DFT results

r²SCAN+rVV10 predicts that Ba₂BiMnS₅ in #36 has a largest sphere-integrated spin magnetic moment of 3.48 μB and an energy by which the best altermagnetic configuration is favored over the best non-altermagnetic one of -6.7 meV per magnetic atom.
DFT-r2SCAN gives YTaO4 in Cmc21 an E_coh with spin-orbit coupling of 7.30 eV atom⁻¹.